When P replacing N (site 1 of 3) in a sheet of CuB₂C₈N₈ (1 in 8) is calculated with HSE06, the length of lattice vector a is 7.187 angstrom, the lattice parameter b is 13.30 angstrom, the thickness excluding van der Waals radii is 10.27 angstrom, the mean nearest-neighbor distance d_NN of the dopant site is 1.538 angstrom and the relative change in area per atom is -0.070 %.
We ran r2SCAN on Cd replacing Nb in C15 Co₂Nb (1 in 8) and found that its length of lattice vector a is 6.791 angstrom, its average distance from the impurity site to the 16 nearest atoms is 2.842 angstrom and its change in cell volume per atom is 5.355 %.
We ran r2SCAN on Hf₃BSe₃ (P2₁/m) and found that its length of lattice vector a is 7.493 angstrom, its lattice parameter b is 3.610 angstrom and its lattice constant c is 10.41 angstrom.
We ran PBEsol on O replacing N (next to 4 Cr, 1 Ti and 1 Zr) in CrTiZrN₃ (chromium titanium zirconium nitride) (I4mm) (1 in 15) and found that its length of lattice vector a is 3.081 angstrom, its lattice constant c is 12.78 angstrom, its average distance from the impurity site to the 6 nearest atoms is 2.214 angstrom and its change in cell volume per atom is 0.338 %.
When the Ca-La-Pt compound CaLa₃Pt₂ (Pmc2₁) is calculated with r2SCAN, the length of lattice vector a is 4.997 angstrom, the lattice parameter b is 9.152 angstrom and the lattice constant c is 7.502 angstrom.
We ran r2SCAN on the Zr-Au-Ga compound ZrAuGa (P3m1) and found that its length of lattice vector a is 4.380 angstrom and its lattice constant c is 6.708 angstrom.
When P replacing N (site 2 of 3) in Mo₂Nb₂CN₃ (P2/m) (1 in 12) is calculated with r2SCAN, the length of lattice vector a is 5.165 angstrom, the lattice parameter b is 2.976 angstrom, the lattice constant c is 5.575 angstrom, the average distance from the impurity site to the 6 nearest atoms is 2.336 angstrom and the change in cell volume per atom is 3.316 %.
We ran r2SCAN on Cl replacing Se in CuY₄SeS₂ (P2/m) (1 in 4) and found that its length of lattice vector a is 6.960 angstrom, its lattice parameter b is 3.889 angstrom, its lattice constant c is 6.951 angstrom, its average distance from the impurity site to the 6 nearest atoms is 2.897 angstrom and its change in cell volume per atom is -0.499 %.